| Crystal | System | Functional | Remark | Energy of the proposed path's top above the adsorbed reactant [eV] |
|---|---|---|---|---|
| elementary step PH2* + * → PH* + H* on Rh(211) | - | r2SCAN+rVV10//rev-vdW-DF2 | the same calculation in rev-vdW-DF2 missed its lab check; no saddle, as the path falls straight to the products; the slab's lower magnetic state isn't used; the top lies below the separated reactants or products | -0.15 |
| H loss from SiHOCH(CH2N(CH3)2)(CH3)* to give SiOCH(CH2N(CH3)2)(CH3)* + H* on the Ni-terminated (100) facet of δ-Ni2Si (axis order b < a < c) | - | rev-vdW-DF2 | this method missed its lab check; no saddle, as the path falls straight to the products | 0.25 |
| Al(CH3)3F* fragmentation step giving Al(CH3)2F* + CH3* on an IrAl(110) slab with an Al/Ir mixed termination | - | rev-vdW-DF2 | this method missed its lab check; no saddle was found on the path | 0.01 |
| the reaction Al(CH3)3Cl* → Al(CH3)3* + Cl* on Mo(111) | - | RPBE//rev-vdW-DF2 | no saddle, as the path falls straight to the products | 0.20 |
| reaction MoH2(cyclo[CCHCHCHCH])(Cp)* → MoH2(Cp)* + cyclo[CCHCHCHCH]* on Si-terminated tetragonal MoSi2(112) | - | r2SCAN+rVV10//rev-vdW-DF2 | the same calculation in rev-vdW-DF2 missed its lab check; the barrier may be far too high, as the path may not begin at the reactant's lowest pose; an earlier saddle may be higher; no saddle, and the path may rise further | 1.03 |
| the reaction SiH* → H* + Si* on Si-terminated NiSi2(111) | - | optB88-vdW//rev-vdW-DF2 | the same calculation in rev-vdW-DF2 missed its lab check; no saddle, and the path may rise further | 0.14 |
| reaction Co(CH3CH(CH2)NC(CH3)NCH(CH3)CH3)(iPr-amd)* → Co(iPr-amd)* + CH3CH(CH2)NC(CH3)NCH(CH3)CH3* on Co/Si-terminated CoSi(100) | iPr-amd: N,N'-diisopropylacetamidinate | r2SCAN+rVV10//rev-vdW-DF2 | the same calculation in rev-vdW-DF2 missed its lab check; the energy of spin polarization is rev-vdW-DF2's; the barrier may be far too high, as the path may not begin at the reactant's lowest pose; an earlier saddle may be higher; no saddle was found on the path; the slab's lower magnetic state isn't used | 0.91 |
| the reaction CoH(PF3)2* → CoH(PF3)* + PF3* on Al/Co-terminated CoAl(110) | - | optB88-vdW//rev-vdW-DF2 | the same calculation in rev-vdW-DF2 missed its lab check; the program warned about an electronic state; no saddle, as the path falls straight to the products; the top lies below the separated reactants or products | -0.06 |